Calculated properties

compound  space group  system  functional  remark  result  experiment
NOY2  R-3m, no. 166  -  DFT-PBEsol  without LO-TO splitting  ω_max(Γ) 464 cm^-1  -
IrNiSn4  P4/mmm, no. 123  -  SevenNet-0 (machine-learned potential)  -  ΔEf -0.3 eV atom⁻¹  -
ordered Si0.5Ge0.125Sn0.375  Pmm2, no. 25  +1.6% (010) biaxial strain  DFT-r2SCAN  -  cell parameter a 4.236 Å; unit cell dimension b 8.188 Å; cell parameter along the c axis 6.024 Å; ρ 4.300 g/cm³; average nearest-neighbour interatomic distance 2.508 Å; minimum first-shell coordination distance d_min of Si 2.429 Å  -
In4S4SeTe  Imm2, no. 44  -  DFT-r2SCAN  -  ΔEf -0.7 eV atom⁻¹  -
AuInPd4  P-1, no. 2  -  DFT-r2SCAN  -  electronic DOS in a window of about ±0.4 eV centered on the Fermi energy 0.519 states/eV per atom  -
Hg2CuTi-type CoSiTi2  -  in the unit cell of Ti2CoGa  DFT (LDA)  -  total magnetic moment per atom 0.7 Bohr magnetons per atom  -
Ca3Ta2O8  R-3m  -  DFT-r2SCAN  -  maximum zone-centre vibrational frequency of the computational cell 923.0 cm^-1  -
B2O6SiSr  R-3, no. 148  -  MACE-MPA-0 (machine-learned potential)  -  ΔEf -2.8 eV atom⁻¹  -
CaO6Ta2  C2/m, no. 12  -  PBEsol+U  -  theoretical band-gap energy 4.1 eV  CaO6Ta2 (phase not stated): band gap 4.0 eV
AgAl3Sb2Te2  P-4m2  -  DFT-r2SCAN  -  theoretical band-gap energy 1.2 eV  -
CN4Ta2Ti3  P-6m2, no. 187  -  BEEF-vdW  -  total magnetic moment per atom 0.0 Bohr magnetons per atom  -
Ga2In3P4Sb  Cm, no. 8  shear strain of +2.25% between the [100] and [010] directions  MACE-MPA-0 (machine-learned potential)  without LO-TO splitting  ω_max(Γ) 335 cm^-1  -
HfNi2Ga  Fm-3m  on the lattice of TiNi2Ga  HSEsol  -  theoretical band-gap energy 0.0 eV  -
half-Heusler MgPdSb  -  -  DFT-PBEsol  -  EPC constant λ 0.332; electron mean free path (EMFP) at 300 K 11.87 nm  -
F6MgZr  Fm-3m, no. 225  -  GLLB-SC  -  theoretical band-gap energy 11.5 eV  -
CaCd2La  Fm-3m, no. 225  -  DFT (LDA)  -  ΔEf -0.4 eV atom⁻¹  -
K2S4SnTh  P2/m, no. 10  -  r²SCAN+SOC  -  theoretical band-gap energy 1.7 eV  -
Cd5Ni4Pd2Zn  I4/mmm, no. 139  under 1.5 GPa pressure  HSE12s  -  electronic DOS in a window of about ±0.4 eV centered on the Fermi energy 0.278 states/eV per atom  -
S3SeSnZr  C2/m, no. 12  -  mBEEF  -  theoretical band-gap energy 0.5 eV  -
cubic S2Ti  Fd-3m, no. 227  -  DFT-HSE06  -  theoretical min. direct gap 0.238 eV  -
ScInS2  R-3m  -  DFT-r2SCAN  -  ΔEf -1.5 eV atom⁻¹  -
Hg2Mg2S3Se  R3m, no. 160  -2% (11-20) biaxial strain  MACE-MPA-0 (machine-learned potential)  -  strain energy 4.818 meV atom⁻¹; average in-plane stress (tensile positive) -1.465 GPa  -
GeH6K2O6  R-3, no. 148  in the unit cell of K2H6PbO6  DFT-HSE06  -  theoretical band-gap energy 5.9 eV  -
BeZn2STe2  P63mc  -  MACE-MPA-0 (machine-learned potential)  -  min. optical phonon freq. at Γ (imag. as negative) 24.68 cm^-1  -